a Cr3Ga contact on ZnS (110) was studied in r2SCAN with HSE06 band edges (remark: this method failed its lab check), where its n-type SBH equals 1.52 eV and its p-type SBH equals 1.84 eV.